clean Rh(111), ordered monolayer of the phosphonic acid C8H19O3P (R-PO(OH)2 → RPO3H* + ½ H2, R = octyl), 1-molecule cell, 3.22 molecules/nm²; rev-vdW-DF2 (remark: this kind of calculation missed its lab check; such changes were mostly too negative); work function difference (coated minus uncoated) -1.44 eV